First-principles data

According to HSE06@PBE, Zn2Ga3AlO8 (R-3m) has a computed smallest valence-to-conduction band gap at the same k-point of 4.743 eV.
At the DFT (r2SCAN) level, SnSiO4 (Cmmm) shows a computed smallest valence-to-conduction band gap at the same k-point of 2.584 eV.
At the HSE06@PBE level, CuPt-ordered GaAlAs2 (R3m) shows a computed smallest valence-to-conduction band gap at the same k-point of 1.375 eV.
At the SCAN level, Sc3In2Al3N8 (Cm) (+1.5% biaxial strain in the (010) plane) shows a computed smallest valence-to-conduction band gap at the same k-point of 2.326 eV.